Simulation summary

## SrMgZrPt2 (I-4m2, No. 119)
r²SCAN results
EFG Vzz (Sr): 4.52 ×10²¹ V/m²
η of the EFG at Sr: 0.00
Sr NQCC (absolute value): 33.3 MHz
highest Sr NQR frequency: 5.55 MHz
EFG Vzz (Mg): 0.97 ×10²¹ V/m²
η of the EFG at Mg: 0.00

## TiNi2Zn (P4/mmm)
r²SCAN results
EFG Vzz (Ti): 0.64 ×10²¹ V/m²
η of the EFG at Ti: 0.00
Ti NQCC (absolute value): 3.82 MHz
highest Ti NQR frequency: 0.819 MHz
EFG Vzz (Ni): -1.17 ×10²¹ V/m²
η of the EFG at Ni: 0.00

## La8Bi3SbTe4 (R-3m, No. 166)
r²SCAN+rVV10 results
EFG Vzz (Bi): 3.42 ×10²¹ V/m²
η of the EFG at Bi: 0.01
Bi NQCC (absolute value): 34.9 MHz
highest Bi NQR frequency: 5.81 MHz
EFG Vzz (Sb): 1.50 ×10²¹ V/m²
η of the EFG at Sb: 0.00

## AgIn2Se4 (P-42m, No. 111)
r²SCAN+rVV10 results
EFG Vzz (Ag): -1.07 ×10²¹ V/m²
η of the EFG at Ag: 0.00
EFG Vzz (In): 4.16 ×10²¹ V/m²
η of the EFG at In: 0.41
In NQCC (absolute value): 77.6 MHz
highest In NQR frequency: 12.8 MHz

## Bi3ScO6 (P21/c, No. 14)
r²SCAN results
EFG Vzz (Sc): 1.08 ×10²¹ V/m²
η of the EFG at Sc: 0.35
Sc NQCC (absolute value): 5.73 MHz
highest Sc NQR frequency: 1.21 MHz

## LaCuGeN (P4/nmm, No. 129)
r²SCAN results
EFG Vzz (N): 2.32 ×10²¹ V/m²
η of the EFG at N: 0.00
N NQCC (absolute value): 1.14 MHz
highest N NQR frequency: 0.858 MHz

## Y3Mg3AgAl2 (P-62m, No. 189)
r²SCAN results
EFG Vzz (Ag): 1.05 ×10²¹ V/m²
η of the EFG at Ag: 0.00
EFG Vzz (Al): -1.34 ×10²¹ V/m²
η of the EFG at Al: 0.00
Al NQCC (absolute value): 4.76 MHz
highest Al NQR frequency: 1.43 MHz

## HfTiPd (I4mm, No. 107)
r²SCAN results
EFG Vzz (Hf): 7.24 ×10²¹ V/m²
η of the EFG at Hf: 0.00
Hf NQCC (absolute value): 590 MHz
highest Hf NQR frequency: 126 MHz
EFG Vzz (Ti): 1.80 ×10²¹ V/m²
η of the EFG at Ti: 0.00

## Ag2Cr2SiS6 (C2/m, No. 12)
r²SCAN results
EFG Vzz (Si): -1.05 ×10²¹ V/m²
η of the EFG at Si: 0.19

## palladium(II) sulfite (P21/m, No. 11)
r²SCAN+rVV10 results
EFG Vzz (S): -9.05 ×10²¹ V/m²
η of the EFG at S: 0.02
S NQCC (absolute value): 15.2 MHz
highest S NQR frequency: 7.60 MHz

## CaPd6Bi (P4/mmm, No. 123)
r²SCAN results
EFG Vzz (Ca): -0.63 ×10²¹ V/m²
η of the EFG at Ca: 0.00
Ca NQCC (absolute value): 0.622 MHz
highest Ca NQR frequency: 0.133 MHz
EFG Vzz (Bi): 4.41 ×10²¹ V/m²
η of the EFG at Bi: 0.00

## Rb2PbAs2O7 (C2/c)
r²SCAN results
EFG Vzz (As): 14.6 ×10²¹ V/m²
η of the EFG at As: 0.14
As NQCC (absolute value): 109 MHz
highest As NQR frequency: 54.9 MHz

## Ta3RhIr2 (P4/mmm)
r²SCAN results
EFG Vzz (Rh): 2.37 ×10²¹ V/m²
η of the EFG at Rh: 0.00

## RbCe2SbS8 (Cm)
r²SCAN+rVV10 results
EFG Vzz (Rb): 2.28 ×10²¹ V/m²
η of the EFG at Rb: 0.69
Rb NQCC (absolute value): 7.37 MHz
highest Rb NQR frequency: 3.97 MHz
EFG Vzz (Ce): 7.64 ×10²¹ V/m²
η of the EFG at Ce: 0.61

## AlPaTiO6 (P-31c, No. 163)
r²SCAN results
EFG Vzz (Ti): 1.49 ×10²¹ V/m²
η of the EFG at Ti: 0.00
Ti NQCC (absolute value): 8.88 MHz
highest Ti NQR frequency: 1.90 MHz
EFG Vzz (O): -2.40 ×10²¹ V/m²
η of the EFG at O: 0.64

## Zr6AgTe2 (P-62m, No. 189)
r²SCAN results
EFG Vzz (Ag): -1.86 ×10²¹ V/m²
η of the EFG at Ag: 0.00
EFG Vzz (Te): -1.16 ×10²¹ V/m²
η of the EFG at Te: 0.00

## V2O3(SeO4)2 (C2/c, No. 15)
r²SCAN results
EFG Vzz (V): 5.29 ×10²¹ V/m²
η of the EFG at V: 0.89
V NQCC (absolute value): 6.65 MHz
highest V NQR frequency: 1.30 MHz
EFG Vzz (Se): -6.93 ×10²¹ V/m²
η of the EFG at Se: 0.13

## ScAu (Cmcm, No. 63)
r²SCAN results
EFG Vzz (Sc): 0.73 ×10²¹ V/m²
η of the EFG at Sc: 0.14
Sc NQCC (absolute value): 3.86 MHz
highest Sc NQR frequency: 0.825 MHz

## LiAgNpBr6 (P-31c, No. 163)
r²SCAN+U results
EFG Vzz (Br): 13.7 ×10²¹ V/m²
η of the EFG at Br: 0.91
Br NQCC (absolute value): 102 MHz
highest Br NQR frequency: 57.6 MHz

## Y4GeTeS2 (P2/m, No. 10)
r²SCAN results
EFG Vzz (Ge): -0.77 ×10²¹ V/m²
η of the EFG at Ge: 0.13
Ge NQCC (absolute value): 3.65 MHz
highest Ge NQR frequency: 0.607 MHz
EFG Vzz (Te): 4.48 ×10²¹ V/m²
η of the EFG at Te: 0.35

## Na3Ce3GeS8 (R-3m, No. 166)
r²SCAN+rVV10 results
EFG Vzz (Na): -0.08 ×10²¹ V/m²
η of the EFG at Na: 0.08
Na NQCC (absolute value): 0.205 MHz
highest Na NQR frequency: 0.103 MHz
EFG Vzz (Ge): -1.51 ×10²¹ V/m²
η of the EFG at Ge: 0.00

## Rb3Y2InS6 (C2/m, No. 12)
r²SCAN+rVV10 results
EFG Vzz (Y): 2.53 ×10²¹ V/m²
η of the EFG at Y: 0.01
EFG Vzz (In): 0.65 ×10²¹ V/m²
η of the EFG at In: 0.33
In NQCC (absolute value): 12.2 MHz
highest In NQR frequency: 2.02 MHz

## K3PoF (Pm-3m, No. 221)
r²SCAN+rVV10 results
EFG Vzz (K): -1.62 ×10²¹ V/m²
η of the EFG at K: 0.00
K NQCC (absolute value): 2.36 MHz
highest K NQR frequency: 1.18 MHz
EFG Vzz (Po): 0.00 ×10²¹ V/m²
EFG Vzz (F): 0.00 ×10²¹ V/m²

## Hf4Co3Rh (R-3m, No. 166)
r²SCAN results
EFG Vzz (Rh): -1.28 ×10²¹ V/m²
η of the EFG at Rh: 0.00

## Ba4H4ICl3 (P4mm, No. 99)
r²SCAN+rVV10 results
EFG Vzz (I): 1.64 ×10²¹ V/m²
η of the EFG at I: 0.00
I NQCC (absolute value): 27.2 MHz
highest I NQR frequency: 8.16 MHz

## ordered Tl2Ge0.5Si0.5S3 (P1, No. 1)
r²SCAN+rVV10 results
EFG Vzz (Ge): -7.37 ×10²¹ V/m²
η of the EFG at Ge: 0.87
Ge NQCC (absolute value): 34.9 MHz
highest Ge NQR frequency: 5.45 MHz
EFG Vzz (Si): -2.54 ×10²¹ V/m²
η of the EFG at Si: 0.96

## K2BaCd2O4 (C2/m)
r²SCAN results
EFG Vzz (K): 3.48 ×10²¹ V/m²
η of the EFG at K: 0.10
K NQCC (absolute value): 5.08 MHz
highest K NQR frequency: 2.54 MHz
EFG Vzz (Ba): 12.2 ×10²¹ V/m²
η of the EFG at Ba: 0.90

## KAg2IrCl6 (R-3)
r²SCAN+rVV10 results
EFG Vzz (K): -0.68 ×10²¹ V/m²
η of the EFG at K: 0.00
K NQCC (absolute value): 0.986 MHz
highest K NQR frequency: 0.493 MHz
EFG Vzz (Ag): 5.12 ×10²¹ V/m²
η of the EFG at Ag: 0.00

## CrPd5Bi (P4/mmm)
r²SCAN results
EFG Vzz (Bi): -20.8 ×10²¹ V/m²
η of the EFG at Bi: 0.00
Bi NQCC (absolute value): 213 MHz
highest Bi NQR frequency: 35.4 MHz

## CuTa2Te4 (Pm, No. 6)
r²SCAN results
EFG Vzz (Cu): -1.42 ×10²¹ V/m²
η of the EFG at Cu: 0.24
Cu NQCC (absolute value): 7.57 MHz
highest Cu NQR frequency: 3.82 MHz

## YAg (Pnma, No. 62)
r²SCAN results
EFG Vzz (Y): 4.64 ×10²¹ V/m²
η of the EFG at Y: 0.39
EFG Vzz (Ag): -8.29 ×10²¹ V/m²
η of the EFG at Ag: 0.39

## Tl2GaTiCl6 (P-1, No. 2)
r²SCAN+U+rVV10 results
EFG Vzz (Tl): 3.50 ×10²¹ V/m²
η of the EFG at Tl: 0.11
EFG Vzz (Ga): 1.32 ×10²¹ V/m²
η of the EFG at Ga: 0.12
Ga NQCC (absolute value): 5.44 MHz
highest Ga NQR frequency: 2.73 MHz